Calculated properties

polar o-ZrO2 with 6.25% of the cations replaced by La and 1.56% of the O sites left vacant as compensation, (001) film at +1% biaxial strain, one quasi-random Zr30La2O63 cell, lowest unconstrained path found for polarization reversal in 32 formula units
functional: GGA-PBEsol
remark: not checked against measurements
ferroelectric switching barrier: 16.6 meV per formula unit

Hf0.5Zr0.5O2 in the polar orthorhombic Pca2_1 phase, (011) film at +2% biaxial strain, one quasi-random Hf16Zr16O64 cell, uniform polarization reversal with the polar and spacer layers swapping roles
functional: r2SCAN meta-GGA
remark: not checked against measurements
ferroelectric switching barrier: 58.2 meV per formula unit
c-axis spontaneous polarization, half the polarization change on switching: 45.6 μC/cm2

polar orthorhombic (Pca21) HfO2 with N on 1.56% of the anion sites and F on 1.56% of the anion sites, stress-free, Hf32O62NF cell, uniform polarization reversal with the polar and spacer layers swapping roles
functional: HSE06 on r²SCAN+rVV10 geometries
remark: not checked against measurements; may be too low, as this method's own top may lie elsewhere; another path to the same state is lower
ferroelectric switching barrier: 61.4 meV per formula unit

polar orthorhombic (Pca21) HfO2 with La on 6.25% of the cation sites and V on 6.25% of the cation sites, stress-free, one quasi-random Hf28La2V2O64 cell, lowest unconstrained path found for polarization reversal in 32 formula units
functional: GGA-PBEsol
remark: not checked against measurements; the path passes a structure below both polar states
ferroelectric switching barrier: 8.2 meV per formula unit

polar orthorhombic (Pca21) ZrO2 with Ho on 6.25% of the cation sites and compensating vacancies on 1.56% of the O sites, stress-free, one quasi-random Zr30Ho2O63 cell, uniform polarization reversal with oxygen crossing the cation planes, through Pbcm
functional: DFT-LDA
remark: not checked against measurements
ferroelectric switching barrier: 133.7 meV per formula unit
energy of the switched state relative to the initial state, with the dopant sites unchanged: 2.1 meV per formula unit
c-axis spontaneous polarization, half the polarization change on switching: 66.7 μC/cm2

polar orthorhombic (Pca21) HfO2 with Sc on 6.25% of the cation sites and compensating vacancies on 1.56% of the O sites, (111) film at +3% biaxial strain, one quasi-random Hf30Sc2O63 cell, uniform polarization reversal through the tetragonal structure
functional: r²SCAN+rVV10
remark: not checked against measurements; the tetragonal structure is distorted
ferroelectric switching barrier: 32.8 meV per formula unit
energy of the switched state relative to the initial state, with the dopant sites unchanged: 9.9 meV per formula unit
c-axis spontaneous polarization, half the polarization change on switching: 40.7 μC/cm2
spontaneous polarization in the film thickness direction: 22.9 μC/cm2

polar orthorhombic (Pca21) ZrO2 with Lu on 6.25% of the cation sites and compensating vacancies on 1.56% of the O sites, (111) film at -2% biaxial strain, one quasi-random Zr30Lu2O63 cell, uniform polarization reversal with the polar and spacer layers swapping roles
functional: GGA-PBEsol
remark: not checked against measurements
ferroelectric switching barrier: 33.0 meV per formula unit
energy of the switched state relative to the initial state, with the dopant sites unchanged: 18.1 meV per formula unit
c-axis spontaneous polarization, half the polarization change on switching: 53.7 μC/cm2

polar orthorhombic (Pca21) ZrO2 with Ge on 6.25% of the cation sites and Sn on 6.25% of the cation sites, stress-free, one quasi-random Zr28Ge2Sn2O64 cell, lowest unconstrained path found for polarization reversal in 32 formula units
functional: r2SCAN meta-GGA
remark: not checked against measurements; the path passes a structure below both polar states
ferroelectric switching barrier: 0.9 meV per formula unit

polar o-Hf0.5Zr0.5O2 with 6.25% of the cations replaced by Mg and 3.12% of the O sites left vacant as compensation, (001) film at 0% biaxial strain, one quasi-random Hf15Zr15Mg2O62 cell, uniform polarization reversal through the tetragonal structure
functional: r²SCAN+rVV10
remark: not checked against measurements; the tetragonal structure is distorted
ferroelectric switching barrier: 37.5 meV per formula unit
energy of the switched state relative to the initial state, with the dopant sites unchanged: 6.8 meV per formula unit
c-axis spontaneous polarization, half the polarization change on switching: 45.6 μC/cm2

polar orthorhombic (Pca21) Hf0.5Zr0.5O2 with Sr on 3.12% of the cation sites and compensating vacancies on 1.56% of the O sites, (001) film at +1% biaxial strain, one quasi-random Zr16Hf15SrO63 cell, lowest unconstrained path found for polarization reversal in 32 formula units
functional: HSE06 on r²SCAN+rVV10 geometries
remark: not checked against measurements
ferroelectric switching barrier: 20.4 meV per formula unit

wurtzite AlN with Ca on 8.33% of the cation sites and Hf on 8.33% of the cation sites, (0001) film at 0% biaxial strain, one quasi-random Al40Ca4Hf4N48 cell, uniform polarization reversal through the layered hexagonal structure
functional: HSE06 on r²SCAN+rVV10 geometries
remark: not checked against measurements
ferroelectric switching barrier: 363.0 meV per formula unit

polar o-Hf0.5Zr0.5O2 with 3.12% of the cations replaced by Ba and 1.56% of the O sites left vacant as compensation, (111) film at -2% biaxial strain, one quasi-random Zr16Hf15BaO63 cell, uniform polarization reversal with the polar and spacer layers swapping roles
functional: r²SCAN+rVV10
remark: not checked against measurements
ferroelectric switching barrier: 55.3 meV per formula unit
energy of the switched state relative to the initial state, with the dopant sites unchanged: 41.6 meV per formula unit
c-axis spontaneous polarization, half the polarization change on switching: 51.5 μC/cm2
spontaneous polarization in the film thickness direction: 30.7 μC/cm2